DFT results

When a (001)-oriented slab of FeScZr2 (≈8-Å-thick layer with the outermost Fe substituted by Mn, indices in the ordered crystal's lattice basis) is calculated with DFT-PBEsol, the density of electronic states g(E) within roughly 0.2 eV on either side of the Fermi level is 1.351 states/eV per atom.

We ran DFT-PBEsol on the (0001) surface plane of MnNi3 (space group R-3m) (16.2-Å-thick slab) and found that its density of electronic states g(E) within roughly 0.2 eV on either side of the Fermi level is 1.316 states/eV per atom, its spin polarisation in the vicinity of the Fermi level is -4.46 % and its largest on-site spin moment is 3.403 μB.

We ran MS-PBEl on ordered Sr0.5Ca0.5Ga (space group Amm2) and found that its density of electronic states g(E) within roughly 0.2 eV on either side of the Fermi level is 0.490 states/eV per atom and its avg. Fermi velocity vF is 5.182 10⁵ m/s.

When the (001) surface plane of InNY2 (space group Cmcm) (12.0-Å-thick slab) is calculated with DFT-HSE06, the density of electronic states g(E) within roughly 0.2 eV on either side of the Fermi level is 0.468 states/eV per atom.

When the (110) surface plane of Al5CuIrNi3 (space group P4mm) (4.1-Å-thick slab) is calculated with DFT (LDA), the density of electronic states g(E) within roughly 0.2 eV on either side of the Fermi level is 0.557 states/eV per atom.

We ran DFT-PBEsol on the (100) surface of Hf2CuGe (space group P21/m) (9.9 Å film) and found that its density of electronic states g(E) within roughly 0.2 eV on either side of the Fermi level is 0.578 states/eV per atom.

We ran DFT-HSE06 on Hf3Mg5 (space group P4/mmm) and found that its density of electronic states g(E) within roughly 0.2 eV on either side of the Fermi level is 0.483 states/eV per atom.

We ran DFT-r2SCAN on the (11-20) surface plane of CNb2Sb (space group R-3m) (8.2-Å-thick slab) and found that its density of electronic states g(E) within roughly 0.2 eV on either side of the Fermi level is 0.703 states/eV per atom.

We ran DFT-r2SCAN on the (010) surface plane of Al4CuNi2 (space group Amm2) (6.9-Å-thick slab) and found that its density of electronic states g(E) within roughly 0.2 eV on either side of the Fermi level is 0.450 states/eV per atom.

We ran DFT-HSE06 on the (10-10) surface of Ca3MnGa3Ge2 (space group P-62m) (6.0 Å film) and found that its density of electronic states g(E) within roughly 0.2 eV on either side of the Fermi level is 0.500 states/eV per atom, its spin polarisation in the vicinity of the Fermi level is 16.38 % and its largest on-site spin moment is 4.420 μB.

We ran r2SCAN+SOC on the (11-20) surface of Sc4Ir3Ag (space group R-3m) (11.4 Å film) and found that its density of electronic states g(E) within roughly 0.2 eV on either side of the Fermi level is 0.536 states/eV per atom.

We ran OFR2 on Ga2LaPdRh (space group P4/nmm) and found that its density of electronic states g(E) within roughly 0.2 eV on either side of the Fermi level is 0.546 states/eV per atom.

When a (0001)-oriented slab of Sn2V (~7 Å thick) is calculated with HSE12s, the density of electronic states g(E) within roughly 0.2 eV on either side of the Fermi level is 0.428 states/eV per atom, the spin polarisation in the vicinity of the Fermi level is -28.63 % and the largest on-site spin moment is 2.822 μB.

When a (11-20)-oriented slab of AuPdSbSn (t ≈ 8 Å, outermost Sn atoms replaced with In) is calculated with optB88-vdW, the density of electronic states g(E) within roughly 0.2 eV on either side of the Fermi level is 0.506 states/eV per atom.

When AuLa2Mg4Ni (space group Amm2) is calculated with DFT-r2SCAN, the density of electronic states g(E) within roughly 0.2 eV on either side of the Fermi level is 0.516 states/eV per atom.

We ran DFT-HSE06 on a two-dimensional crystal of PdTa2Te6 (space group C2/m) (2L) and found that its density of electronic states g(E) within roughly 0.2 eV on either side of the Fermi level is 0.154 states/eV per atom.

We ran PBEsol+SOC on the (10-10) surface of Zr2Fe3Si (space group P63/mmc) (4.3 Å film) and found that its density of electronic states g(E) within roughly 0.2 eV on either side of the Fermi level is 1.281 states/eV per atom, its largest on-site spin moment is 2.315 μB and its maximum magnitude of the site-projected orbital moment is 0.063 μB.

We ran DFT-PBEsol on the (010) surface plane of NbO4V (space group Pbcn) (11.5-Å-thick slab) (remark: doubtful: this method may have relaxed the cell to another structure than the given one) and found that its density of electronic states g(E) within roughly 0.2 eV on either side of the Fermi level is 0.544 states/eV per atom.

We ran MS-PBEl on the (101) surface plane of Al3NbPd2 (space group P4/mmm) (5.6-Å-thick slab) (remark: doubtful) and found that its density of electronic states g(E) within roughly 0.2 eV on either side of the Fermi level is 0.566 states/eV per atom.

When the (100) surface plane of As2MgZr2 (space group P4/mbm) (14.6-Å-thick slab) is calculated with DFT-PBEsol, the density of electronic states g(E) within roughly 0.2 eV on either side of the Fermi level is 0.784 states/eV per atom.

When the (10-10) surface plane of Ca2HfIr3 (space group P6_3/mmc) (9.8-Å-thick slab) is calculated with DFT-PBEsol (remark: doubtful), the density of electronic states g(E) within roughly 0.2 eV on either side of the Fermi level is 0.676 states/eV per atom.

We ran OFR2 on the (100) surface plane of D1a MoNi4 (11.3-Å-thick slab) and found that its density of electronic states g(E) within roughly 0.2 eV on either side of the Fermi level is 0.957 states/eV per atom.

We ran DFT-HSE06 on the (001) surface plane of Pt2Ta (space group Cmcm) (7.1-Å-thick slab) and found that its density of electronic states g(E) within roughly 0.2 eV on either side of the Fermi level is 0.423 states/eV per atom.

When the (010) surface plane of Au3InMg2Y3 (space group Amm2) (6.5-Å-thick slab) is calculated with DFT-PBEsol, the density of electronic states g(E) within roughly 0.2 eV on either side of the Fermi level is 0.985 states/eV per atom.

We ran DFT-PBEsol on the (001) surface plane of NiPSc (space group Pnma) (10.5-Å-thick slab) and found that its density of electronic states g(E) within roughly 0.2 eV on either side of the Fermi level is 0.551 states/eV per atom.

We ran DFT-r2SCAN on the (110) surface plane of FeGaMnNi (space group F-43m) (4.0-Å-thick slab) and found that its density of electronic states g(E) within roughly 0.2 eV on either side of the Fermi level is 0.616 states/eV per atom, its spin polarisation in the vicinity of the Fermi level is -39.52 % and its largest on-site spin moment is 4.061 μB.

We ran r2SCAN+SOC on MoTaV (space group P4/nmm) and found that its density of electronic states g(E) within roughly 0.2 eV on either side of the Fermi level is 1.049 states/eV per atom.

When the (11-20) surface of Mo3Ru2Ni (space group P-6m2) (5.4 Å film) is calculated with r2SCAN+rVV10, the density of electronic states g(E) within roughly 0.2 eV on either side of the Fermi level is 1.107 states/eV per atom.

When Nb2Ru3Ti (space group P4/mmm) is calculated with MS0, the density of electronic states g(E) within roughly 0.2 eV on either side of the Fermi level is 0.950 states/eV per atom.

We ran DFT (LDA) on the (110) surface of PuBi (space group Fm-3m) (13.4 Å film) (remark: not the ground state) and found that its density of electronic states g(E) within roughly 0.2 eV on either side of the Fermi level is 5.647 states/eV per atom, its spin polarisation in the vicinity of the Fermi level is 94.48 % and its largest on-site spin moment is 5.296 μB.

We ran DFT (LDA) on the (100) surface plane of Ge2NSc2Y2 (space group I4/mmm) (10.6-Å-thick slab) and found that its density of electronic states g(E) within roughly 0.2 eV on either side of the Fermi level is 0.640 states/eV per atom.

We ran DFT-HSE06 on the (001) surface plane of IrNb (space group P2_1/m) (9.8-Å-thick slab) and found that its density of electronic states g(E) within roughly 0.2 eV on either side of the Fermi level is 0.585 states/eV per atom.